Crystal	Symmetry	System	Method	Remark	Result
Y2Pt2Bi	P4/mbm, no. 127	-	PET-OMAD-S (machine-learned potential)	-	ΔH_f -1.10 eV/atom
La3ScPd12	P4/mmm, no. 123	neutral vacant palladium site (Va_Pd) (site 3 of 5), 32-atom supercell, elemental reference states	MACE-MPA-0 (machine-learned potential)	-	E_f 1.35 eV
ScCoTiSi2	C2/m, no. 12	neutral titanium-on-silicon antisite (Ti_Si) (3-fold site), periodic cell with 30 atoms	r²SCAN	-	electronic DOS in a window of about ±0.4 eV centered on the Fermi energy 0.644 states/eV per atom
In2GaAl2As5	Imm2, no. 44	(010) face, 6.2 Å thick film	PBEsol	-	EA 4.90 eV
Sr3Gd4O9	R3, no. 146	neutral vacant strontium site (Va_Sr) (site 1 of 3), periodic cell with 32 atoms	PBEsol	-	average outward relaxation of the first-neighbor shell around the defect 0.560 Å; largest atomic shift in the host crystal 0.930 Å
RuCo2Ni2Al5	Amm2, no. 38	-	vdW-DF2	-	net magnetic moment μ 0.03 μ_B/atom
TiZn6	R-3m, no. 166	(0001) face, 20.7 Å thick film	HSE06	doubtful: it includes the strain energy of another functional's geometry	surface energy per unit area 1.06 J/m2
Pd2TeSe6	P-31m	(0001) surface, 19.4 Å film	MVS	-	electronic DOS in a window of about ±0.2 eV centered on the Fermi energy 0.410 states/eV per atom
Mg2Y2Rh4SnSi3	Cm, no. 8	-	HSE06	-	electronic DOS in a window of about ±0.4 eV centered on the Fermi energy 0.350 states/eV per atom
YC3O6H3	R3m, no. 160	neutral vacant hydrogen site (Va_H), 26-atom supercell, elemental reference states	r²SCAN	-	E_f 1.96 eV
Ba2CaAu3Sn4	P-4m2, no. 115	neutral calcium-on-barium antisite (Ca_Ba), 30-atom supercell, elemental reference states	HSE06	doubtful: it includes the strain energy of another functional's geometry	E_f 0.69 eV
ZrTiCoPd	P4mm, no. 99	(110) face, 4.2 Å thick film	r²SCAN	-	surface energy per unit area 1.66 J/m2